4H-carborundum, (C_Si–C_Si) defect complex, in its lowest form at each charge by HSE06 (remark: the pair may not be bound; not checked against measurements) → change in defect formation energy at -1.5% volumetric strain under hydrostatic deformation, charge state 0 -441 meV, change in defect formation energy at +1.5% volumetric strain under hydrostatic deformation, charge state 0 426 meV, ΔE_form (-2% biaxial strain, (001) plane, q = 0) -1121 meV, ΔE_form (+2% biaxial strain, (001) plane, q = 0) 988 meV, strain-induced shift in formation energy for the lowest-energy defect orientation, uniaxial stress along [100], -1% strain, q = 0 -226 meV, strain-induced shift in formation energy for the lowest-energy defect orientation, uniaxial stress along [100], +1% strain, q = 0 199 meV
monoclinic hafnium(IV) oxide, (Mg_Hf–Nb_Hf) defect complex, in its lowest form at each charge by HSE06 (remark: not checked against measurements) → change in defect formation energy at -1.5% volumetric strain under hydrostatic deformation, charge state -1, Fermi level at the VBM -64 meV, change in defect formation energy at +1.5% volumetric strain under hydrostatic deformation, charge state -1, Fermi level at the VBM 73 meV, E_form(ε_biax = -2%) − E_form(ε_biax = 0), (001) plane, q = -1, E_F = E_V -103 meV, E_form(ε_biax = +2%) − E_form(ε_biax = 0), (001) plane, q = -1, E_F = E_V 62 meV, formation energy change ΔE_form at the VBM for defect charge -1 (uniaxial stress ∥ [100], -1% strain) 19 meV, formation energy change ΔE_form at the VBM for defect charge -1 (uniaxial stress ∥ [100], +1% strain) -18 meV
ordered Hf₀.₅Zr₀.₅O₂ in Pc, #7, (Mg_Hf–Y_Hf) defect complex, an ordered alloy, in its lowest form at each charge by HSE06 (remark: not checked against measurements) → change in defect formation energy at -1.5% volumetric strain under hydrostatic deformation, charge state -1, Fermi level at the VBM 146 meV, change in defect formation energy at +1.5% volumetric strain under hydrostatic deformation, charge state -1, Fermi level at the VBM -150 meV, E_form(ε_biax = -2%) − E_form(ε_biax = 0), (001) plane, q = -1, E_F = E_V 52 meV, E_form(ε_biax = +2%) − E_form(ε_biax = 0), (001) plane, q = -1, E_F = E_V -114 meV, formation energy change ΔE_form at the VBM for defect charge -1 (uniaxial stress ∥ [100], -1% strain) -72 meV, formation energy change ΔE_form at the VBM for defect charge -1 (uniaxial stress ∥ [100], +1% strain) 65 meV
monoclinic zirconium(IV) oxide in P2₁/c, #14, (C_O–Mg_Zr) defect complex, in its lowest form at each charge by HSE06 (remark: not checked against measurements) → change in defect formation energy at -1.5% volumetric strain under hydrostatic deformation, charge state +2, Fermi level at the VBM 11 meV, change in defect formation energy at +1.5% volumetric strain under hydrostatic deformation, charge state +2, Fermi level at the VBM -48 meV, E_form(ε_biax = -2%) − E_form(ε_biax = 0), (001) plane, q = +2, E_F = E_V -97 meV, E_form(ε_biax = +2%) − E_form(ε_biax = 0), (001) plane, q = +2, E_F = E_V -125 meV, formation energy change ΔE_form at the VBM for defect charge +2 (uniaxial stress ∥ [100], -1% strain) -6 meV, formation energy change ΔE_form at the VBM for defect charge +2 (uniaxial stress ∥ [100], +1% strain) -3 meV
diamond-cubic germanium in Fd3̄m, #227, (Si_Ge–Fᵢ) defect complex, in its lowest form at each charge by HSE06 → change in defect formation energy at -1.5% volumetric strain under hydrostatic deformation, charge state -1, Fermi level at the VBM 27 meV, change in defect formation energy at +1.5% volumetric strain under hydrostatic deformation, charge state -1, Fermi level at the VBM -27 meV, change in defect formation energy at -2% biaxial strain in the (001) plane, most favorable orientation, charge state -1, Fermi level at the VBM -51 meV, change in defect formation energy at +2% biaxial strain in the (001) plane, most favorable orientation, charge state -1, Fermi level at the VBM -223 meV, ΔE_form (-1% strain, uniaxial stress ∥ [110], q = -1, E_F at VBM, most stable orientation) -67 meV, ΔE_form (+1% strain, uniaxial stress ∥ [110], q = -1, E_F at VBM, most stable orientation) -66 meV
zinc-blende aluminium arsenide, point defect Cr_Al, in its lowest form at each charge by HSE06 (remark: not checked against measurements) → change in defect formation energy at -1.5% volumetric strain under hydrostatic deformation, charge state -1, Fermi level at the VBM 34 meV, change in defect formation energy at +1.5% volumetric strain under hydrostatic deformation, charge state -1, Fermi level at the VBM -36 meV, change in defect formation energy at -2% biaxial strain in the (001) plane, most favorable orientation, charge state -1, Fermi level at the VBM -95 meV, change in defect formation energy at +2% biaxial strain in the (001) plane, most favorable orientation, charge state -1, Fermi level at the VBM -292 meV, ΔE_form (-1% strain, uniaxial stress ∥ [110], q = -1, E_F at VBM, most stable orientation) -69 meV, ΔE_form (+1% strain, uniaxial stress ∥ [110], q = -1, E_F at VBM, most stable orientation) -71 meV
alpha-aluminum(III) oxide, (Cl_O–N_O) defect complex, in its lowest form at each charge by HSE06 (remark: the supercell may bias an open shell's anisotropy; not checked against measurements) → change in defect formation energy at -1.5% volumetric strain under hydrostatic deformation, charge state +1, Fermi level at the VBM 331 meV, change in defect formation energy at +1.5% volumetric strain under hydrostatic deformation, charge state +1, Fermi level at the VBM -324 meV, E_form(ε_biax = -2%) − E_form(ε_biax = 0), (001) plane, q = +1, E_F = E_V 748 meV, E_form(ε_biax = +2%) − E_form(ε_biax = 0), (001) plane, q = +1, E_F = E_V -524 meV, ΔE_form (-1% strain, uniaxial stress ∥ [100], q = +1, E_F at VBM, most stable orientation) 116 meV, ΔE_form (+1% strain, uniaxial stress ∥ [100], q = +1, E_F at VBM, most stable orientation) -99 meV
wurtzite gallium mononitride, (Si_Ga–Vac_Ga) defect complex, in its lowest form at each charge by HSE06 (remark: the spin is unsure; not checked against measurements) → change in defect formation energy at -1.5% volumetric strain under hydrostatic deformation, charge state 0 -55 meV, change in defect formation energy at +1.5% volumetric strain under hydrostatic deformation, charge state 0 37 meV, ΔE_form (-2% biaxial strain, (001) plane, q = 0) -138 meV, ΔE_form (+2% biaxial strain, (001) plane, q = 0) 2 meV, strain-induced shift in formation energy for the lowest-energy defect orientation, uniaxial stress along [100], -1% strain, q = 0 -37 meV, strain-induced shift in formation energy for the lowest-energy defect orientation, uniaxial stress along [100], +1% strain, q = 0 -25 meV
rutile GeO2 in P42/mnm, Tc on Ge's site, in its lowest form at each charge by HSE06 (remark: the supercell may bias an open shell's anisotropy; not checked against measurements) → change in defect formation energy at -1.5% volumetric strain under hydrostatic deformation, charge state 0 132 meV, change in defect formation energy at +1.5% volumetric strain under hydrostatic deformation, charge state 0 -123 meV, ΔE_form (-2% biaxial strain, (001) plane, q = 0) 177 meV, ΔE_form (+2% biaxial strain, (001) plane, q = 0) -106 meV, formation energy relative to the unstrained crystal at -1% strain under [100] uniaxial stress, defect charge 0 18 meV, formation energy relative to the unstrained crystal at +1% strain under [100] uniaxial stress, defect charge 0 -20 meV